When Hf on Al's site next to Y on Al's site in α-Al2O3 (R-3c) (charge 0, spin 1/2, about C3 symmetry) is calculated with r2SCAN on HSE06 geometries, the integrated spin density summed over all Al sites is 0.02 electrons, the integrated spin density summed over all Hf sites is 0.51 electrons, the integrated spin density summed over all O sites is 0.30 electrons and the integrated spin density summed over all Y sites is 0.17 electrons.
We ran PBEsol on HSE06 geometries on a B substitutional on Al neighboring a Zr substitutional on Al in AlN (aluminium nitride) (charge state 0, total spin 1/2, approximate point group C1) and found that its integrated spin density summed over all Al sites is 0.22 electrons, its integrated spin density summed over all B sites is 0.02 electrons, its integrated spin density summed over all N sites is 0.26 electrons and its integrated spin density summed over all Zr sites is 0.49 electrons.